DFT results

Crystal; System; Theory; Remark; Result
SiH₃SiH₂ on Rh(211) in the presence of preadsorbed acac (1.7 ligands/nm²); 1.78 nm² cell, acac: acetylacetonate; rev-vdW-DF2; this method missed its lab check on clean surfaces; energy of formation from SiH₄(g) and H₂(g) -1.64 eV
cyclic C(CH₂)CCCHCH(O) adsorbed on the Ir(100) surface; -; rev-vdW-DF2; this method missed its lab check; E_f [CH₄(g)/H₂O(g)/H₂(g) reference] 6.41 eV